DFT results

| compound | case | theory | remark | result |
|---|---|---|---|---|
| a-Al2O3 (7.2 OH/nm²) | reaction [C6H6N]* + HfCl4 → Cl* + [C6H6N]HfCl3 at a full inhibitor layer of aniline (bound by aniline + OH* → C6H6N* + H2O; 4.5 per nm²), A = 1.11 nm², P = 10 Pa | transition-state theory on optB88-vdW//r2SCAN+rVV10 | not checked against measurements; from a constrained structure, not a true saddle; one patch of a glass that a learned potential made; the constraint may raise the top; the slab has a lower form; the true top may be higher; with estimated vibrations | log10 of the net turnover frequency in s⁻¹ at 150 °C, neglecting competing reactions -23.2; log10 of the net turnover frequency in s⁻¹ at 250 °C, neglecting competing reactions -18.8; log10 of the net turnover frequency in s⁻¹ at 350 °C, neglecting competing reactions -15.7 |
| clean (110) facet of W | reaction Ta(NMe2)5 → Ta(NMe2)4* + NMe2* (Ta(NMe2)5 = pentakis(dimethylamido)tantalum) at a full inhibitor layer of acetylacetone (enol) (bound by Hacac → C5H7O2* + ½ H2; 2.7 per nm²), A = 1.48 nm², P = 10 Pa | transition-state theory on r2SCAN+rVV10 | not checked against measurements; from a constrained structure, not a true saddle; the final products' energy is unknown; with estimated vibrations | log10 of the net turnover frequency in s⁻¹ at 150 °C, neglecting competing reactions -56.1; log10 of the net turnover frequency in s⁻¹ at 250 °C, neglecting competing reactions -46.6; log10 of the net turnover frequency in s⁻¹ at 350 °C, neglecting competing reactions -40.1 |
| amorphous TiO2 with 4.1 OH per nm² | reaction [C5H7O2]* + MoO2Cl2 → Cl* + [C5H7O2]MoO2Cl* at a full inhibitor layer of acetylacetone (enol) (bound by Hacac + OH* → C5H7O2* + H2O; 2.0 per nm²), less one molecule per cell,, 1.46 nm² cell, gas at 10 Pa | transition-state theory on rev-vdW-DF2//r2SCAN+rVV10 | not checked against measurements; one patch of a glass that a learned potential made; the product can fall back, so it assumes a further step that takes 1 s; with estimated vibrations | log10 of the net turnover frequency in s⁻¹ at 250 °C, neglecting competing reactions -7.3; log10 of the net turnover frequency in s⁻¹ at 400 °C, neglecting competing reactions -8.6; log10 of the net turnover frequency in s⁻¹ at 550 °C, neglecting competing reactions -9.5 |
| clean (0001) facet of Ru | reaction HfCl4 → HfCl3* + Cl* at a full inhibitor layer of butylamine (bound by BuNH2 → C4H10N* + ½ H2; 2.5 per nm²), less one molecule per cell,, A = 1.57 nm², P = 10 Pa | transition-state theory on optB88-vdW//r2SCAN+rVV10 | not checked against measurements; the product can fall back, so it assumes a further step that takes 1 s; with estimated vibrations | log10 of the net turnover frequency in s⁻¹ at 150 °C, neglecting competing reactions -1.3; log10 of the net turnover frequency in s⁻¹ at 250 °C, neglecting competing reactions -0.9; log10 of the net turnover frequency in s⁻¹ at 350 °C, neglecting competing reactions -0.7 |
| TiN(100) (clean surface) | reaction InCp → C5H4In* + H* (by C-H scission, with the H going to the surface's N; InCp = (cyclopentadienyl)indium), A = 1.16 nm², P = 10 Pa | transition-state theory on optB88-vdW//r2SCAN+rVV10 | r2SCAN+rVV10 missed its lab check on sticking probabilities; its electronic state is in doubt; the product can fall back, so it assumes a further step that takes 1 s; with estimated vibrations | log10 of the net turnover frequency in s⁻¹ at 150 °C, neglecting competing reactions -16.8; log10 of the net turnover frequency in s⁻¹ at 250 °C, neglecting competing reactions -15.9; log10 of the net turnover frequency in s⁻¹ at 350 °C, neglecting competing reactions -15.3; log10 of the net turnover frequency in s⁻¹ at 450 °C, neglecting competing reactions -14.8 |
| a-SiO2 (4.1 OH/nm²) | reaction O-H* + HfCp2Me2 → O-Hf(C5H5)2Me* + CH4 (HfCp2Me2 = bis(cyclopentadienyl)dimethylhafnium) at a full inhibitor layer of butylphosphonic acid (bound by BuPO3H2 + OH* → PC4H10O3* + H2O; 3.4 per nm²), A = 1.45 nm², P = 10 Pa | transition-state theory on HSE06-D3(BJ)//r2SCAN+rVV10 | not checked against measurements; from a constrained structure, not a true saddle; one patch of a glass that a learned potential made; the final products' energy is unknown; the slab has a lower form; with estimated vibrations | log10 of the net turnover frequency in s⁻¹ at 150 °C, neglecting competing reactions -35.9; log10 of the net turnover frequency in s⁻¹ at 250 °C, neglecting competing reactions -29.4; log10 of the net turnover frequency in s⁻¹ at 350 °C, neglecting competing reactions -25.0 |
| a-Ta2O5 (4.7 OH/nm²) | reaction O-H* + HfCp2Me2 → O-Hf(C5H5)2Me* + CH4 (HfCp2Me2 = bis(cyclopentadienyl)dimethylhafnium), A = 1.27 nm², P = 10 Pa | transition-state theory on r2SCAN+rVV10 | this method missed its lab check on sticking probabilities; one patch of a glass that a learned potential made; the saddle covers only part of the step; the slab has a lower form | log10 of the net turnover frequency in s⁻¹ at 150 °C, neglecting competing reactions 4.1; log10 of the net turnover frequency in s⁻¹ at 250 °C, neglecting competing reactions 4.1; log10 of the net turnover frequency in s⁻¹ at 350 °C, neglecting competing reactions 4.0; log10 of the net turnover frequency in s⁻¹ at 450 °C, neglecting competing reactions 3.9 |
| native cobalt oxide, modelled as wurtzite CoO(0001) with 5.7 bridging OH/nm² | reaction MoO2Cl2 → MoO2Cl* + Cl*, A = 1.40 nm², P = 10 Pa | transition-state theory on HSE06-D3(BJ)//r2SCAN+rVV10 | r2SCAN+rVV10 missed its lab check on sticking probabilities; includes a rearrangement of the surface; other bonds change too; the product can fall back, so it assumes a further step that takes 1 s | log10 of the net turnover frequency in s⁻¹ at 150 °C, neglecting competing reactions 2.4; log10 of the net turnover frequency in s⁻¹ at 250 °C, neglecting competing reactions 2.0; log10 of the net turnover frequency in s⁻¹ at 350 °C, neglecting competing reactions 1.8; log10 of the net turnover frequency in s⁻¹ at 450 °C, neglecting competing reactions 1.6 |
| clean (110) facet of Mo | reaction [C4H10O3P]* + Mo(PhEt)2 → [C4H10O3P]Mo(PhEt)* + PhEt (Mo(PhEt)2 = bis(ethylbenzene)molybdenum) at a full inhibitor layer of butylphosphonic acid (bound by BuPO3H2 → PC4H10O3* + ½ H2; 5.9 per nm²), A = 1.54 nm², P = 10 Pa | transition-state theory on optB88-vdW//r2SCAN+rVV10 | not checked against measurements; a structure isn't fully relaxed; from a constrained structure, not a true saddle; the final products' energy is unknown; with estimated vibrations | log10 of the net turnover frequency in s⁻¹ at 150 °C, neglecting competing reactions -79.1; log10 of the net turnover frequency in s⁻¹ at 250 °C, neglecting competing reactions -64.4; log10 of the net turnover frequency in s⁻¹ at 350 °C, neglecting competing reactions -54.4 |
| bare Cu(111) | reaction [C4H9S]* + AlCl3 → Cl* + [C4H9S]AlCl2 at a full inhibitor layer of butanethiol (bound by BuSH → C4H9S* + ½ H2; 6.1 per nm²), 1.48 nm² cell, gas at 10 Pa | transition-state theory on rev-vdW-DF2//r2SCAN+rVV10 | not checked against measurements; with estimated vibrations | log10 of the net turnover frequency in s⁻¹ at 150 °C, neglecting competing reactions -21.8; log10 of the net turnover frequency in s⁻¹ at 250 °C, neglecting competing reactions -17.5; log10 of the net turnover frequency in s⁻¹ at 350 °C, neglecting competing reactions -14.6 |
| a-HfO2 (6.7 OH/nm²) | reaction OH* + BuSH → SBu* + H2O (BuSH = butanethiol), A = 1.19 nm², P = 10 Pa | transition-state theory on ωB97M-V//r2SCAN+rVV10 | r2SCAN+rVV10 missed its lab check on sticking probabilities; a lower path may exist; one patch of a glass that a learned potential made; the product can fall back, so it assumes a further step that takes 1 s; with estimated vibrations | log10 of the net turnover frequency in s⁻¹ at 150 °C, neglecting competing reactions -8.2; log10 of the net turnover frequency in s⁻¹ at 250 °C, neglecting competing reactions -6.3; log10 of the net turnover frequency in s⁻¹ at 350 °C, neglecting competing reactions -4.9; log10 of the net turnover frequency in s⁻¹ at 450 °C, neglecting competing reactions -3.9 |
| amorphous Si3N4 with 4.3×10¹⁴ cm⁻² NH2 and 4.3×10¹⁴ cm⁻² NH | reaction N-H* + MoOF4 → N-MoOF3* + HF at a full inhibitor layer of acetic acid (bound by AcOH + NH2* → C2H3O2* + NH3; 4.3 per nm²), less one molecule per cell,, A = 1.16 nm², P = 10 Pa | transition-state theory on rev-vdW-DF2//r2SCAN+rVV10 | not checked against measurements; its edge-sharing tetrahedra may be unusually reactive; one patch of a glass that a learned potential made; the slab has a lower form; with estimated vibrations | log10 of the net turnover frequency in s⁻¹ at 250 °C, neglecting competing reactions -0.7; log10 of the net turnover frequency in s⁻¹ at 400 °C, neglecting competing reactions -0.5; log10 of the net turnover frequency in s⁻¹ at 550 °C, neglecting competing reactions -0.4 |
| (NH2 + H)/Si(100)-(2×1) (1 NH2 and 1 H per dimer, all NH2 on the same side of the row) | reaction C4H9S* → C4H8 + SH* at a full inhibitor layer of butanethiol (bound by BuSH + NH2* → C4H9S* + NH3; 3.4 per nm²), 1.18 nm² periodic slab model | transition-state theory on rev-vdW-DF2//r2SCAN+rVV10 | r2SCAN+rVV10 missed its lab check on layers' densities and losses | log10 of the net turnover frequency in s⁻¹ at 150 °C, neglecting competing reactions -11.8; log10 of the net turnover frequency in s⁻¹ at 250 °C, neglecting competing reactions -6.7; log10 of the net turnover frequency in s⁻¹ at 350 °C, neglecting competing reactions -3.3; log10 of the net turnover frequency in s⁻¹ at 450 °C, neglecting competing reactions -0.8 |
| hydroxylated monoclinic ZrO2 (-111) surface with a bridging OH density of 4.5 nm⁻² | reaction O-H* + MoO2Cl2 → O-MoO2Cl* + HCl at a full inhibitor layer of butylphosphonic acid (bound by BuPO3H2 + OH* → PC4H10O3* + H2O; 4.5 per nm²), less one molecule per cell,, A = 1.33 nm², P = 10 Pa | transition-state theory on HSE06-D3(BJ)//r2SCAN+rVV10 | not checked against measurements; from a constrained structure, not a true saddle; the reference layer relaxed to a lower form; with estimated vibrations | log10 of the net turnover frequency in s⁻¹ at 250 °C, neglecting competing reactions -4.1; log10 of the net turnover frequency in s⁻¹ at 400 °C, neglecting competing reactions -3.5; log10 of the net turnover frequency in s⁻¹ at 550 °C, neglecting competing reactions -3.1 |
| Cu2O(100) with 5.6 bridging OH per nm² (a model of copper's native oxide), carrying the product of O-H* + RuO4 → O-RuO3(OH)* | reaction RuO3(OH)* + H2 → RuHO2(OH)2*, A = 1.43 nm², P = 10 Pa | transition-state theory on HSE06-D3(BJ)//r2SCAN+rVV10 | not checked against measurements; a spin crossing wasn't calculated; its electronic state is in doubt; the precursor's own reaction is doubtful; the product can fall back, so it assumes a further step that takes 1 s; with estimated vibrations | log10 of the net turnover frequency in s⁻¹ at 150 °C, neglecting competing reactions -13.1; log10 of the net turnover frequency in s⁻¹ at 250 °C, neglecting competing reactions -10.1; log10 of the net turnover frequency in s⁻¹ at 350 °C, neglecting competing reactions -8.6; log10 of the net turnover frequency in s⁻¹ at 450 °C, neglecting competing reactions -8.6 |
| amorphous Si2N2O with 1.7 NH2, 3.4 OH and 3.4 NH per nm² | reaction O-H* + PCl3 → O-PCl2* + HCl, 1.18 nm² cell, gas at 10 Pa | transition-state theory on ωB97M-V//r2SCAN+rVV10 | r2SCAN+rVV10 missed its lab check on sticking probabilities; its edge-sharing tetrahedra may be unusually reactive; one patch of a glass that a learned potential made; the adsorbed by-product has given its proton to another atom; the slab has a lower form; with estimated vibrations | log10 of the net turnover frequency in s⁻¹ at 150 °C, neglecting competing reactions -9.5; log10 of the net turnover frequency in s⁻¹ at 250 °C, neglecting competing reactions -7.9; log10 of the net turnover frequency in s⁻¹ at 350 °C, neglecting competing reactions -6.8; log10 of the net turnover frequency in s⁻¹ at 450 °C, neglecting competing reactions -6.0 |
| amorphous WO3 with 4.1 OH per nm² (a model of tungsten's native oxide) | reaction C3H9Si* + H2 → C3H10Si + H* at a full inhibitor layer of (dimethylamino)trimethylsilane (bound by SiMe3(NMe2) + H* → SiC3H9* + C2H7N; 2.7 per nm²), 1.46 nm² cell, gas at 10 Pa | transition-state theory on ωB97M-V//r2SCAN+rVV10 | r2SCAN+rVV10 missed its lab check on layers' densities and losses; a higher saddle may lie on the way; one patch of a glass that a learned potential made; the loss may only thin the layer | log10 of the net turnover frequency in s⁻¹ at 150 °C, neglecting competing reactions -24.4; log10 of the net turnover frequency in s⁻¹ at 250 °C, neglecting competing reactions -19.1; log10 of the net turnover frequency in s⁻¹ at 350 °C, neglecting competing reactions -15.6; log10 of the net turnover frequency in s⁻¹ at 450 °C, neglecting competing reactions -13.0 |
| a-InGaZnO4 (6.9 OH/nm²) | reaction O-[C3H9Si]* + MoO2Cl2 → O-MoO2Cl* + [C3H9Si]Cl at a full inhibitor layer of (dimethylamino)trimethylsilane (bound by SiMe3(NMe2) + H* → SiC3H9* + C2H7N; 3.4 per nm²), A = 1.16 nm², P = 10 Pa | transition-state theory on HSE06-D3(BJ)//r2SCAN+rVV10 | not checked against measurements; one patch of a glass that a learned potential made; the slab has a lower form; with estimated vibrations | log10 of the net turnover frequency in s⁻¹ at 250 °C, neglecting competing reactions -19.4; log10 of the net turnover frequency in s⁻¹ at 400 °C, neglecting competing reactions -15.6; log10 of the net turnover frequency in s⁻¹ at 550 °C, neglecting competing reactions -13.2 |